Compound, System, Theory, Remark, "Core-level C 1s binding-energy shift (relative to C bonded to H and 2 N in gaseous imidazole, after adding the adsorbate-free surface's work function) [eV]"
bare Cu(111), "C atom (bonded to H and 2 N) of intact adsorbed imidazole, coverage 1.14 per nm²", RPBE ΔSCF on r2SCAN+rVV10 geometries, not checked against measurements, -0.82